Compound  System  Theory  Remark  Result
Si DB backed by three Si atoms near the Si(001)/HfO2 interface  0.7 Å into the Si from interface 2, the lower (001) face of Si against HfO2, total charge 0, reaction: Si-H + NH3 → Si-NH2 + H2  HISS  one path at one site in one model; an end point may not be fully relaxed; not checked against measurements  EIS − [E(neutral passivated site) + E(NH3, gas)] -0.46 eV
threefold-coordinated Ga atom with one dangling bond and three N neighbours, near the interface between SiO2 and the polar faces of GaN  0.7 Å into the GaN from interface 1, the Ga face, (0001), of GaN against SiO2, total charge 0, reaction: among the atoms of Ga-H + NH3, a step that breaks Ga-H and N-H and forms Ga-N and H-H  HISS  one path at one site in one model; not checked against measurements  EIS − [E(neutral passivated site) + E(NH3, gas)] -1.52 eV; final-state energy relative to the isolated neutral passivated site and gas-phase NH3 -0.15 eV
Ga DB (As_2O back-bonded) near Al2O3/In0.5Ga0.5As(001) with cation termination  0.5 Å into the In0.5Ga0.5As from interface 2, the lower cation-terminated (001) face of In0.5Ga0.5As against Al2O3, total charge 0, reaction: Ga-H + NH3 → Ga-NH2 + H2  HSE  one path at one site in one model; not checked against measurements  EIS − [E(neutral passivated site) + E(NH3, gas)] -0.05 eV; transition state (TS) energy with the non-interacting neutral passivated defect and NH3 gas molecule as the reference 1.47 eV; final-state energy relative to the isolated neutral passivated site and gas-phase NH3 0.24 eV